Calculations on SrMn2(P2O7)2 (space group P-1) with r2SCAN+U yield a rms displacement along one axis at 0 K (Sr) of 0.045 Å, a rms displacement along one axis at 0 K (Mn) of 0.039 Å, a rms displacement along one axis at 0 K (P) of 0.040 Å and a rms displacement along one axis at 0 K (O) of 0.059 Å.
With r²SCAN, we obtain for SrSi2 (space group P4332) a rms displacement along one axis at 0 K (Sr) of 0.046 Å and a rms displacement along one axis at 0 K (Si) of 0.053 Å.
Calculations on GdNaSe2 (space group R-3m, #166) with r2SCAN+rVV10 yield a rms displacement along one axis at 0 K (Na) of 0.072 Å, a rms displacement along one axis at 0 K (Gd) of 0.035 Å and a rms displacement along one axis at 0 K (Se) of 0.043 Å.
Calculations on CaCu5-type LaCu5 (space group P6/mmm) with r²SCAN yield a rms displacement along one axis at 0 K (La) of 0.039 Å and a rms displacement along one axis at 0 K (Cu) of 0.046 Å.